Calculated properties

| formula | space group | system | method | maximum first-shell bond length around oxygen [Å] | avg. transverse strain ε_T [%] |
|---|---|---|---|---|---|
| ordered Mg0.25Zn0.75O | Cmmm, no. 65 | uniaxially strained by -2.4% along [100] | r2SCAN | 2.190 | 0.731 |